Within PBE+D3(BJ), a neutral $\mathrm{V_{S}}$ center (site 2 of 3) in PdTa$_{2}$S$_{6}$ (space group C2/m) (27-atom cell) is found to have a mean outward shift of the defect site's first shell of neighbours of 0.079 Å and a largest shift of a host atom of 0.169 Å.

Within r²SCAN, a neutral $\mathrm{Ge_{Mo}}$ center (next to 3 Ge and 7 Si) in ordered W$_{0.5}$Mo$_{0.5}$Ge$_{0.75}$Si$_{1.25}$ (space group Pm) (24-atom cell) is found to have a mean outward shift of the defect site's first shell of neighbours of 0.063 Å and a largest shift of a host atom of 0.178 Å.

Within PBE+D3(BJ), a neutral $\mathrm{Sn_{Se}}$ center (next to 3 Sn) in ZnSnSe$_{2}$ (space group R3m) (28-atom cell) is found to have a mean outward shift of the defect site's first shell of neighbours of -0.116 Å and a largest shift of a host atom of 0.122 Å.

A neutral $\mathrm{V_{Al}}$ center (site 2 of 3) in Al$_{6}$NbTi (space group Cmmm) (48-atom cell) was studied in PBE, where its mean outward shift of the defect site's first shell of neighbours equals -0.045 Å and its largest shift of a host atom equals 0.150 Å.

Within rev-vdW-DF2, a neutral $\mathrm{V_{Te}}$ center (next to 3 Sb) in BiSnSbTe$_{4}$ (space group R3m) (28-atom cell) is found to have a mean outward shift of the defect site's first shell of neighbours of -0.095 Å and a largest shift of a host atom of 0.140 Å.

Within PBE, a neutral Mg vacancy in MgSnAs2 (space group R3m) (28-atom cell) is found to have a mean outward shift of the defect site's first shell of neighbours of -0.384 Å and a largest shift of a host atom of 0.470 Å.

A neutral $\mathrm{V_{Y}}$ center in NaCl-type yttrium monobismuthide (32-atom cell) was studied in PBE, where its mean outward shift of the defect site's first shell of neighbours equals -0.058 Å and its largest shift of a host atom equals 0.058 Å.

Within r²SCAN, a neutral As-on-Ga antisite (site 1 of 7) in Ga7As3Sb4 (space group P1) (28-atom cell) is found to have a mean outward shift of the defect site's first shell of neighbours of 0.125 Å and a largest shift of a host atom of 0.239 Å.

A neutral $\mathrm{V_{Al}}$ center in Ag$_{3}$Al (space group Pm$\bar{3}$m) (32-atom cell) was studied in PBE, where its mean outward shift of the defect site's first shell of neighbours equals -0.009 Å and its largest shift of a host atom equals 0.009 Å.

Within PBE+D3(BJ), a neutral Ta vacancy in TaMoS2Se2 (space group P-6m2) (24-atom cell) is found to have a mean outward shift of the defect site's first shell of neighbours of 0.042 Å and a largest shift of a host atom of 0.077 Å.

Within PBE, a neutral $\mathrm{v_{O}}$ center (next to 1 Nb and 2 V) in NbVO$_{4}$ (space group Pmma) (24-atom cell) is found to have a mean outward shift of the defect site's first shell of neighbours of 0.013 Å and a largest shift of a host atom of 0.152 Å.

Within r²SCAN, a neutral $\mathrm{Ge_{Si}}$ center (next to 1 Ge and 3 Sn) in ordered Sn$_{0.25}$Ge$_{0.375}$Si$_{0.375}$ (space group Pm) (32-atom cell) is found to have a mean outward shift of the defect site's first shell of neighbours of 0.033 Å and a largest shift of a host atom of 0.036 Å.

Within PBEsol, a neutral $\mathrm{V_{As}}$ center (next to 1 Al and 3 Ga) in AlGa$_{5}$P$_{2}$As$_{4}$ (space group R3) (24-atom cell) is found to have a mean outward shift of the defect site's first shell of neighbours of -0.311 Å and a largest shift of a host atom of 0.504 Å.

A neutral $\mathrm{Pt_{Pd}}$ center (next to 9 Pd and 3 Pt) in Pd$_{4}$Pt (space group R$\bar{3}$m) (35-atom cell) was studied in PBEsol, where its mean outward shift of the defect site's first shell of neighbours equals 0.000 Å and its largest shift of a host atom equals 0.006 Å.

A neutral Bi vacancy in Bi2O2Se (space group I4/mmm) (25-atom cell) was studied in PBEsol, where its mean outward shift of the defect site's first shell of neighbours equals 0.150 Å and its largest shift of a host atom equals 0.152 Å.

A neutral $\mathrm{V_{Zn}}$ center in ZnCu$_{3}$Mg$_{2}$ (space group R$\bar{3}$m) (24-atom cell) was studied in PBE, where its mean outward shift of the defect site's first shell of neighbours equals -0.066 Å and its largest shift of a host atom equals 0.066 Å.

Within PBEsol, a neutral $\mathrm{V_{Mo}}$ center in rhombohedral molybdenum diboride (24-atom cell) is found to have a mean outward shift of the defect site's first shell of neighbours of -0.033 Å and a largest shift of a host atom of 0.063 Å.

Within PBE+D3(BJ), a neutral $\mathrm{S_{Se}}$ center (site 1 of 3) in ordered In$_{0.5}$Ga$_{0.5}$S$_{0.25}$Se$_{0.75}$ (space group P3m1) (under -0.5% of biaxial strain in the (0001) plane, 32-atom cell) is found to have a mean outward shift of the defect site's first shell of neighbours of -0.019 Å and a largest shift of a host atom of 0.021 Å.

A neutral $\mathrm{C_{Si}}$ center (site 1 of 2) in NbSi$_{2}$C$_{3}$ (space group P3m1) (24-atom cell) was studied in r²SCAN, where its mean outward shift of the defect site's first shell of neighbours equals -0.208 Å and its largest shift of a host atom equals 0.416 Å.

Within PBEsol, a neutral $\mathrm{V_{Pd}}$ center (12-fold site) in Pd$_{10}$YNa (space group P6/mmm) (36-atom cell) is found to have a mean outward shift of the defect site's first shell of neighbours of -0.042 Å and a largest shift of a host atom of 0.168 Å.

Within PBE, a neutral $\mathrm{V_{Ti}}$ center (site 2 of 2) in Ta$_{2}$NbTi$_{2}$C$_{5}$ (space group Cm) (30-atom cell) is found to have a mean outward shift of the defect site's first shell of neighbours of 0.065 Å and a largest shift of a host atom of 0.088 Å.

Within PBE+D3(BJ), a neutral $\mathrm{Te_{W}}$ center (site 3 of 4) in ordered WSe$_{1.75}$Te$_{0.25}$ (space group P3m1) (36-atom cell) is found to have a mean outward shift of the defect site's first shell of neighbours of 0.249 Å and a largest shift of a host atom of 0.542 Å.

A neutral Cd vacancy (site 1 of 2) in CdZn2Se3 (space group P3m1) (48-atom cell) was studied in r²SCAN, where its mean outward shift of the defect site's first shell of neighbours equals -0.235 Å and its largest shift of a host atom equals 0.249 Å.

Within PBE, a neutral $\mathrm{V_{S}}$ center in CuLi$_{5}$O$_{2}$S (space group P4/mmm) (36-atom cell) is found to have a mean outward shift of the defect site's first shell of neighbours of 0.022 Å and a largest shift of a host atom of 0.080 Å.